| compound | symmetry | system | functional | remark | relaxation energy (charge +2, from the geometry of charge +1) [eV] | Huang Rhys factor (charge +2, from the geometry of charge +1) | effective phonon energy (charge +2, along the +2/+1 configuration coordinate) [meV] | relaxation energy (charge +1, from the geometry of charge +2) [eV] | Huang Rhys factor (charge +1, from the geometry of charge +2) | effective phonon energy (charge +1, along the +2/+1 configuration coordinate) [meV] |
|---|---|---|---|---|---|---|---|---|---|---|
| monoclinic HfO2 | P21/c | Nb on Hf's site next to a vacancy of O, on the O site with 3 Hf neighbours at a mean 2.08 Å, net spin 1 μB at charge +2 and 0 μB at charge +1 | r2SCAN meta-GGA | such values missed their lab check | 0.94 | 31 | 23 | 0.90 | 30 | 23 |